DFT results

Calculations on a neutral O interstitial in ZrPd9Sb2 (P4/mmm) (24-atom cell) with DFT-PBEsol yield an average DOS within approximately ±0.4 eV of the Fermi level of 0.425 states/eV per atom.